First-principles data

| compound | space group | case | method | energy in BEEF-vdW above the mixture of its competing phases [meV per atom] |
|---|---|---|---|---|
| hexagonal PdNiP | P6̄2m | compare: mixture | BEEF-vdW against the same mixture | 29 |